First-principles data

At the GGA-PBEsol level, substitutional Ta on the Al site in D0c Pt3Al (1 in 8) shows a ΔE_sub of -0.5 eV.
According to MACE-MPA-0 (machine-learned potential), monoclinic NaLi3Mn2Br4Cl4 [Pm, no. 6] has an atomic volume of 24 Å^3/atom.